DFT results

Au2PdCr [P4/mmm, #123] by DFT (r2SCAN) -> log moment slope with log volume 0.33, hydrostatic bulk modulus 146 GPa
Bi4Cs6O9 [P-1, #2] by hybrid DFT (HSE06) -> calculated least direct gap 3.50 eV, calculated band gap with spin-orbit coupling 3.41 eV, calculated least direct gap with spin-orbit coupling 3.42 eV
TiBiO3Cl [C2/m, #12] by r2SCAN shifted to the HSE06 gap+SOC -> refractive index at 589 nm (at 34° from c) 2.31, refractive index at 589 nm (along b) 2.44, refractive index at 589 nm (at 15° from a) 2.48
Ba3Te [R-3m, #166] by r2SCAN+rVV10 -> states at Fermi level with spin-orbit coupling 0.88 per eV per atom
AuSb2H4F16 [P-1, #2] by r2SCAN+rVV10 shifted to the HSE06 gap -> onset of direct absorption at 1 per μm 5.25 eV, calculated onset above band gap 2.06 eV, onset of direct absorption at 10 per μm 6.74 eV, direct absorption at 589 nm 0.00 per μm, efficiency of an ideal solar cell 0.5 μm thick by direct absorption 0.0 %
Ag2S [P4/nmm, #129] by hybrid DFT (HSE06) -> calculated band gap 0.85 eV; vs experiment: Ag2S (P21/c): band gap = 1.1 eV
PuLaLi2F8 [I-4, #82] by r2SCAN shifted to the HSE06 gap -> onset of direct absorption at 1 per μm 4.23 eV, calculated onset above band gap 0.52 eV, onset of direct absorption at 10 per μm 6.93 eV, direct absorption at 589 nm 0.00 per μm, efficiency of an ideal solar cell 0.5 μm thick by direct absorption 0.1 %
UCs2O2Br4 [P2_1/c, #14] by r2SCAN+rVV10 -> elastic constant (C44) 8.2 GPa, elastic constant (C55) 6.3 GPa, elastic constant (C66) 4.2 GPa, elastic constant (C15) 0.3 GPa, elastic constant (C25) 0.6 GPa, elastic constant (C35) 0.1 GPa
YMnSi2 [Pnma] by DFT (r2SCAN) -> states at the Fermi level per eV per atom of its element (Y 4d) 0.60, states at the Fermi level per eV per atom of its element (Mn 3d) 0.99, states at the Fermi level per eV per atom of its element (Si 3p) 0.19
UAlLaO6 [P-31c, #163] by DFT (r2SCAN) -> calculated least direct gap with spin-orbit coupling 1.97 eV
Pt2CoLa8 [C2/m, #12] by DFT (r2SCAN) -> mean Bader basin volume (La) 32.4 Å³, mean Bader basin volume (Co) 25.6 Å³, mean Bader basin volume (Pt) 33.8 Å³
V4RhS8 [P-1, #2] by DFT (r2SCAN) -> states at the Fermi level per eV per atom of its element (Rh 4d) 0.17, states at the Fermi level per eV per atom of its element (V 3d) 0.33, states at the Fermi level per eV per atom of its element (S 3p) 0.052
Ga2Sr3P4 [Pnnm, #58] by r2SCAN+rVV10 -> distance to the next valence band 0.15 eV
Ag2Rb2F7 [P-1, #2] by DFT (r2SCAN) -> electron mass (at 19° from [01−1]) 7.0 m_e, electron mass (at 20° from the normal to the bc plane) 13 m_e
Au3K2RbP2 [R-3m, #166] by r2SCAN+rVV10 -> mean Bader charge (Rb) 0.79 e, mean Bader charge (K) 0.78 e, mean Bader charge (Au) -0.36 e, mean Bader charge (P) -0.64 e
Sr7Ge3 [P6_3mc, #186] by DFT (r2SCAN) -> formation energy -0.52 eV/atom
ZnSrRbF6 [Imma, #74] by DFT (r2SCAN) -> formation energy -2.96 eV/atom
Zn2Pt2LaSr [P-3m1, #164] by DFT (r2SCAN) -> electrons per atom (filled shells, La 5d) 2.3, band centre from the Fermi level (filled shells, La 5d) -2.84 eV, electrons per atom (filled shells, La 4f) 0.2, band centre from the Fermi level (filled shells, La 4f) -2.28 eV, electrons per atom (filled shells, Pt 5d) 9.3, band centre from the Fermi level (filled shells, Pt 5d) -3.18 eV
Mo2Si [I4/mcm] by DFT (r2SCAN) -> bulk modulus 260 GPa
Pd3ZnNa4O8 [C2/m, #12] by DFT (r2SCAN) -> electron mass (at 19° from [101]) 0.46 m_e, electron mass (at 19° from [10−1]) 0.87 m_e, electron mass (along b) 1.1 m_e
Bi2TbK3Te6 [C2/m, #12] by hybrid DFT (HSE06) (remark: 4f levels left out) -> calculated band gap 2.30 eV
K2Fe(SO4)2·2H2O [P-1, #2] by r2SCAN+U -> elastic constant (C45) -5.7 GPa, elastic constant (C46) -1.1 GPa, elastic constant (C56) 2.9 GPa
Na6Ge2S7 [C2/c, #15] by DFT (r2SCAN) -> calculated band gap 3.06 eV
Ti2Co3Ga [P-3m1] by r2SCAN+SOC -> magnetic anisotropy constant 0.046 MJ/m³, magnetic anisotropy energy 0.0073 meV per magnetic atom, magnetic anisotropy field 0.38 T, magnetic hardness parameter 0.78, bound on the energy product 19 kJ/m³, spin magnetisation 0.31 T
HgCu2SiTe2Se2 [Fmm2, #42] by r2SCAN+rVV10 shifted to the HSE06 gap -> refractive index at long wavelengths 3.29, electronic permittivity 10.9, refractive index at 589 nm 3.55, birefringence at long wavelengths 0.320, birefringence at 589 nm 0.328, onset of direct absorption at 1 per μm 0.90 eV
Ta5Nb6W [Immm] by DFT (r2SCAN) -> states at Fermi level with spin-orbit coupling 1.23 per eV per atom, cohesive energy with spin-orbit coupling 6.94 eV/atom
SnPdU [P6_3/mmc, #194] by DFT (r2SCAN) -> elastic constant (C11) 198 GPa, elastic constant (C12) 92.4 GPa, elastic constant (C13) 69.8 GPa, elastic constant (C33) 151 GPa, elastic constant (C44) 55.7 GPa
IrMg3Si3 [C2/m, #12] by DFT (r2SCAN) -> mean Bader charge (Mg) 1.61 e, mean Bader charge (Ir) -2.60 e, mean Bader charge (Si) -0.74 e
BaGa2O4 [Ama2] by hybrid DFT (HSE06) -> calculated band gap 4.81 eV
PaBa3Na2S6 [C2/m, #12] by r2SCAN+rVV10 shifted to the HSE06 gap -> refractive index at long wavelengths 2.10, electronic permittivity 4.42, refractive index at 589 nm 2.20, birefringence at long wavelengths 0.037, birefringence at 589 nm 0.053, onset of direct absorption at 1 per μm 2.26 eV
Ir2SrB2 [Fddd, #70] by DFT (r2SCAN) -> states at the Fermi level per eV per atom of its element (Sr 4d) 0.14, states at the Fermi level per eV per atom of its element (Ir 5d) 0.17, states at the Fermi level per eV per atom of its element (B 2p) 0.12
PdMg11Ba [C2/m, #12] by DFT (r2SCAN) -> shear modulus 18.3 GPa, Young's modulus 47.4 GPa, Poisson ratio 0.30, density 2.72 g/cm³, hydrostatic bulk modulus 38.5 GPa, universal anisotropy index 1.8